We ran HSE06 ΔSCF on an O atom (bonded to 3 Ga at 1.82 to 1.98 Å; 4.4 Å from the defect's centre; 5.9 Å into the β-Ga2O3 from the interface) at an O vacancy with added 2 H (charge +4; 2.5 Å into the β-Ga2O3 from the interface) in a stack of amorphous Al2O3 on β-Ga2O3(-201) (remark: atoms' shifts narrowly missed their lab check; one small model of the interface; the glass has partly ordered; includes a wider rearrangement of the stack; atoms move off their sites; the passivant doesn't stay bonded at the defect) and found that its core-level O 1s binding-energy shift (relative to the mean line inside the β-Ga2O3 without the defect) is 0.62 eV.
When an O atom (bonded to 1 Al at 1.75 Å and 2 Hf at 2.08 to 2.13 Å; 2.1 Å from the defect's centre; 0.6 Å into the amorphous Al2O3 from the interface) at an O vacancy (charge +2; 1.9 Å into the amorphous Al2O3 from the interface) in a stack of all-amorphous HfO2-on-Al2O3 stack is calculated with HSE06 ΔSCF (remark: atoms' shifts narrowly missed their lab check; one small model of the interface; includes a wider rearrangement of the stack), the core-level O 1s binding-energy shift (relative to the mean line inside the amorphous Al2O3 without the defect) is -0.01 eV.
When an O atom (bonded to 1 H at 0.97 Å, 1 Si at 1.71 Å and 1 Ga at 2.00 Å; 1.7 Å from the defect's centre; 0.9 Å into the amorphous SiO2 from the interface) at a Ga dangling bond (backed by three N) with added H (charge +2; 0.3 Å into the amorphous SiO2 from the interface) in a stack of SiO2-on-GaN heterostructure with (1-100) substrate orientation is calculated with HSE06 ΔSCF (remark: atoms' shifts narrowly missed their lab check; one small model of the interface; the passivant doesn't stay bonded at the defect; a bond of the stack has broken; the defect has rebonded away from its first site), the core-level O 1s binding-energy shift (relative to the same atom without the defect) is 4.45 eV.
When an O atom (neighbours Ga at 1.82 Å (which has 4 O), Ga at 1.87 Å (4 O), Ga at 2.06 Å (5 O)) in amorphous gallium-zinc oxide (5:1 Ga:Zn) (defect-free, quenched sample 3) is calculated with r2SCAN ΔSCF (remark: not checked against measurements; a learned potential made the glass), the core-level O 1s binding-energy shift (relative to its element's mean in the defect-free film) is 0.35 eV.
We ran HSE06 ΔSCF on an O atom (bonded to 3 Al at 1.75 to 1.87 Å; 2.9 Å from the defect's centre; 2.8 Å into the amorphous Al2O3 from the interface) at an O vacancy (charge +2; 0.8 Å into the amorphous Al2O3 from the interface) in a stack of Al2O3 on cation-terminated In0.5Ga0.5As(001) (remark: atoms' shifts narrowly missed their lab check; one small model of the interface; the alloy is an ordered stand-in; atoms move off their sites) and found that its core-level O 1s binding-energy shift (relative to the mean line inside the amorphous Al2O3 without the defect) is 1.10 eV.
When an O atom (bonded to 1 Al at 1.79 Å, 1 Ga at 1.90 Å and 1 Zn at 1.97 Å; 4.3 Å from the defect's centre; 1.8 Å into the amorphous InGaZnO4 from the interface) at an O vacancy with added 2 Cl (charge 0; 0.4 Å into the amorphous InGaZnO4 from the interface) in a stack of all-amorphous Al2O3-on-InGaZnO4 stack is calculated with PBEsol ΔSCF on HSE06 geometries (remark: atoms' shifts narrowly missed their lab check; one small model of the interface; includes a wider rearrangement of the stack), the core-level O 1s binding-energy shift (relative to the same atom without the defect) is 0.92 eV, the initial-state part of the O 1s shift (relative to the same atom without the defect) is 0.72 eV and the final-state (screening) part of the O 1s shift (relative to the same atom without the defect) is 0.20 eV.
We ran HSE06 ΔSCF on r2SCAN geometries on La on Zr's site next to interstitial H in monoclinic ZrO2 (space group P21/c) (charge -2, atom: O with 2 Zr at 1.99 to 2.12 Å, 1 La at 2.29 Å and 1 O at 2.44 Å, 2.3 Å from the defect) (remark: such values missed their lab check) and found that its core-level O 1s binding-energy shift (relative to the same site in the perfect crystal) is -0.88 eV and its core-level O 1s binding-energy shift (relative to the mean over O's sites in the perfect crystal) is -1.13 eV.
We ran r2SCAN ΔSCF on a vacancy of O next to interstitial H in cubic Sc2O3 (space group Ia-3) (charge +1, atom: O with 4 Sc at 2.02 to 2.18 Å, 4.2 Å from the defect) (remark: such values missed their lab check; the H fills the vacancy) and found that its core-level O 1s binding-energy shift (relative to the perfect crystal) is 0.39 eV, its initial-state part of the O 1s shift (relative to the perfect crystal) is 0.38 eV and its final-state (screening) part of the O 1s shift (relative to the perfect crystal) is 0.01 eV.
When an O atom (neighbours Ga at 1.91 Å (which has 4 O), Ga at 1.93 Å (5 O), Ga at 2.24 Å (5 O), Ga at 2.27 Å (5 O); 1.55 Å from the defect) at an O vacancy (charge +2; the missing O was bonded to 3 Ga; nearest metals Ga at 1.7 Å, Ga at 2.0 Å, Ga at 2.8 Å, Ga at 3.3 Å and Ga at 3.3 Å) in am-Ga2O3 is calculated with r2SCAN ΔSCF (remark: not checked against measurements; a learned potential made the glass; includes a lasting rearrangement of the glass; without the cell's charged background, about 0.2 eV higher per unit of positive charge), the core-level O 1s binding-energy shift (relative to its element's mean in the defect-free film) is 0.11 eV.
We ran PBEsol ΔSCF on HSE06 geometries on an O atom (bonded to 3 Si at 1.77 to 1.82 Å; 4.4 Å from the defect's centre; at the Si/SiO2 interface at the channel's lower face) at an O vacancy (charge +2; 2.3 Å into the amorphous SiO2 from the SiO2/Hf0.5Zr0.5O2 interface nearest the channel's lower face) in a stack of Hf0.5Zr0.5O2/SiO2/Si(001) (remark: atoms' shifts narrowly missed their lab check; one small model of the interface; includes a wider rearrangement of the stack; atoms move off their sites) and found that its core-level O 1s binding-energy shift (relative to the mean line inside the amorphous SiO2 on the channel's upper face without the defect) is 0.78 eV, its initial-state part of the O 1s shift (relative to the mean line inside the amorphous SiO2 on the channel's upper face without the defect) is 1.92 eV and its final-state (screening) part of the O 1s shift (relative to the mean line inside the amorphous SiO2 on the channel's upper face without the defect) is -1.14 eV.
We ran PBEsol ΔSCF on r2SCAN geometries on the (O(P)–P(In)) defect complex in InP (charge +1, atom: O with 3 In at 2.17 Å, part of the defect) (remark: such values missed their lab check; one k-point can split like atoms by about 0.3 eV) and found that its core-level O 1s binding-energy shift (relative to O on P's site at charge +1) is -0.68 eV.
We ran PBEsol ΔSCF on r2SCAN+rVV10 geometries on an O atom (in C6H14O3V; bonded to C and V; accepting an H bond from N; one of 2 alike) of the adsorbed product of the step N-H* + VO(OiPr)3 → N-VO(OiPr)2* + iPrOH on β-Si3N4(0001) slab terminated by 6.0 NH2 and 6.0 NH per square nanometer of surface (coverage 0.67 per nm²) (remark: not checked against measurements; the product may have lower forms) and found that its core-level O 1s binding-energy shift (relative to O bonded to C and V in gaseous VO(OiPr)3) is -1.29 eV.
We ran HSE06 ΔSCF on an O atom (bonded to 1 Si at 1.60 Å and 1 Hf at 1.93 Å with an angle of 130°; 2.8 Å from the defect's centre; 2.4 Å into the amorphous SiO2 from the SiO2/HfO2 interface nearest the channel's lower face) at interstitial H (charge -1; 2.0 Å into the amorphous SiO2 from the Si0.75Ge0.25/SiO2 interface at the channel's lower face) in a stack of HfO2/SiO2 on Si0.75Ge0.25(001) strained to Si (remark: atoms' shifts narrowly missed their lab check; one small model of the interface; the alloy is an ordered stand-in; atoms move off their sites) and found that its core-level O 1s binding-energy shift (relative to the mean line inside the amorphous SiO2 on the channel's upper face without the defect) is -1.87 eV.
We ran PBEsol ΔSCF on r2SCAN+rVV10 geometries on an O atom (in CH3O3S; bonded to S) of the adsorbed product of the step OH* + MeSO3H → O3SMe* + H2O on hydroxylated (001) surface of anatase TiO2 with 4.7 terminal OH groups per nm² (coverage 0.78 per nm²) (remark: not checked against measurements; the real surface's full reconstruction is left out; the product may have lower forms) and found that its core-level O 1s binding-energy shift (relative to O bonded to S in gaseous MeSO3H) is -1.06 eV.
When an O atom (in C3H8O2V; bonded to V) of the adsorbed product of the step O-VO(OiPr)2* → O-VHO(OiPr)* + Me2C=O (earlier: VO(OiPr)3 binds at O-H and loses OiPr as iPrOH) on α-cristobalite SiO2(101) with 4.9 single silanols per nm² (coverage 0.61 per nm²) is calculated with PBEsol ΔSCF on r2SCAN+rVV10 geometries (remark: not checked against measurements; the product may have lower forms), the core-level O 1s binding-energy shift (relative to O bonded to V in gaseous VO(OiPr)3) is 0.41 eV.
When an O atom (of a hydroxyl; neighbours Ga at 1.86 Å (which has 5 O), In at 2.16 Å (5 O); H at 1.026 Å; 1.03 Å from the defect) at interstitial H (charge +1; as a hydroxyl; nearest metals In at 2.3 Å, Ga at 2.4 Å, Ga at 2.7 Å, In at 3.0 Å and In at 3.2 Å) in amorphous indium-gallium oxide (2:1 In:Ga) is calculated with r2SCAN ΔSCF (remark: a learned potential made the glass; without the cell's charged background, about 0.2 eV higher per unit of positive charge), the core-level O 1s binding-energy shift (relative to its element's mean in the defect-free film) is 1.20 eV.
When the O atom (of those within 4 Å) whose 1s level changes most at an O vacancy (charge 0) in amorphous In-Ga-Zn oxide (In:Ga:Zn = 1:3:2) is calculated with LAK ΔSCF on r2SCAN geometries (remark: not checked against measurements; a learned potential made the glass; some sites include a lasting rearrangement of the glass), the core-level O 1s binding-energy shift (relative to its element's mean in the defect-free film, mean over 32 sites) is 0.08 eV, the core-level O 1s binding-energy shift (relative to its element's mean in the defect-free film, lowest of 32 sites) is -0.86 eV, the core-level O 1s binding-energy shift (relative to its element's mean in the defect-free film, highest of 32 sites) is 0.91 eV, the scatter (1σ) of the core-level O 1s binding-energy shift (over 32 sites) is 0.43 eV, the core-level O 1s binding-energy shift (relative to its element's mean in the defect-free film, mean over the 10 sites where it's bonded to 2 Ga and 1 Zn) is 0.00 eV and the core-level O 1s binding-energy shift (relative to its element's mean in the defect-free film, mean over the 5 sites where it's bonded to 1 Ga and 3 Zn) is -0.24 eV.
We ran LAK ΔSCF on r2SCAN geometries on an O atom (neighbours Ga at 1.80 Å (which has 4 O), Ga at 1.89 Å (5 O), Ga at 1.97 Å (5 O)) in amorphous In-Ga-Zn oxide (In:Ga:Zn = 1:2:1) (defect-free, quenched sample 8) (remark: not checked against measurements; a learned potential made the glass) and found that its core-level O 1s binding-energy shift (relative to its element's mean in the defect-free film) is 0.22 eV.
When an O atom (bonded to C; one of 2 alike) of intact adsorbed dicobalt hexacarbonyl tert-butylacetylene on pristine Ru(0001) (coverage 0.63 per nm²) is calculated with PBEsol ΔSCF on r2SCAN+rVV10 geometries (remark: not checked against measurements; partly dissociated, with a bond stretched by over 18%; a charge-transfer final state, so the main line may lie higher), the core-level O 1s binding-energy shift (relative to O bonded to C in gaseous CCTBA, after adding the adsorbate-free surface's work function) is -1.94 eV.
We ran PBEsol ΔSCF on HSE06 geometries on an O atom (bonded to 3 Hf at 2.00 to 2.12 Å; 2.6 Å from the defect's centre; 4.5 Å into the amorphous HfO2 from the SiO2/HfO2 interface nearest the channel's upper face) at an O vacancy (charge +2; 3.5 Å into the amorphous HfO2 from the SiO2/HfO2 interface nearest the channel's upper face) in a stack of HfO2/SiO2/Si(001) (remark: atoms' shifts narrowly missed their lab check; one small model of the interface; atoms move off their sites; the defect has rebonded away from its first site; a final state kept from drawing electrons into an empty level; without the defect, a final state kept from drawing electrons into an empty level) and found that its core-level O 1s binding-energy shift (relative to the same atom without the defect) is 0.04 eV, its initial-state part of the O 1s shift (relative to the same atom without the defect) is 0.10 eV and its final-state (screening) part of the O 1s shift (relative to the same atom without the defect) is -0.06 eV.
We ran LAK ΔSCF on r2SCAN geometries on an O atom (neighbours Ga at 1.90 Å (which has 4 O), Zn at 1.97 Å (4 O), Zn at 2.03 Å (3 O), In at 2.17 Å (5 O); 2.61 Å from the defect) at an O vacancy (charge 0; the missing O was bonded to 1 Ga and 3 Zn; nearest metals Ga at 1.6 Å, Zn at 1.7 Å, Zn at 1.8 Å, Zn at 2.7 Å and Zn at 3.0 Å) in a-InGaZnO (In:Ga:Zn = 1:3:6) (remark: not checked against measurements; a learned potential made the glass) and found that its core-level O 1s binding-energy shift (relative to its element's mean in the defect-free film) is 0.80 eV.
When an O atom (bonded to 3 Al of the surface) of reacted CO2 (split into O (on Al) and CO (on Al)) on pristine Al(111) (coverage 0.91 per nm²) is calculated with r2SCAN ΔSCF on r2SCAN+rVV10 geometries (remark: not checked against measurements; other products may be lower), the core-level O 1s binding-energy shift (relative to O bonded to C in gaseous CO2, after adding the adsorbate-free surface's work function) is -6.48 eV, the initial-state part of the O 1s shift (relative to O bonded to C in gaseous CO2, after adding the adsorbate-free surface's work function) is -1.87 eV and the final-state (screening) part of the O 1s shift (relative to O bonded to C in gaseous CO2, after adding the adsorbate-free surface's work function) is -4.61 eV.
When Sc on Hf's site next to interstitial Li in monoclinic HfO2 (space group P21/c) (charge 0, atom: O with 2 Hf at 2.05 to 2.12 Å, 1 Li at 2.09 Å and 1 Sc at 2.12 Å, 2.1 Å from the defect) is calculated with HSE06 ΔSCF on r2SCAN geometries (remark: such values missed their lab check), the core-level O 1s binding-energy shift (relative to the same site in the perfect crystal) is -0.23 eV and the core-level O 1s binding-energy shift (relative to the mean over O's sites in the perfect crystal) is -0.49 eV.
We ran HSE06 ΔSCF on an O atom (bonded to 2 Ge at 1.75 to 1.78 Å with an angle of 135°; 3.6 Å from the defect's centre; 0.8 Å into the amorphous GeO2 from the interface) at a Ge dangling bond (backed by three Ge) (charge -1; 1.3 Å into the Ge from the interface) in a stack of GeO2/Ge(001) stack (remark: atoms' shifts narrowly missed their lab check; one small model of the interface) and found that its core-level O 1s binding-energy shift (relative to the same atom without the defect) is -0.65 eV.